Formula; Symmetry; Case; Method; Remark; γ_surf [J/m^2]
cubic NbSeBr(001) surface; F-43m, no. 216; 15.5 Å film; PBE; doubtful: it includes the strain energy of another functional's geometry; 0.08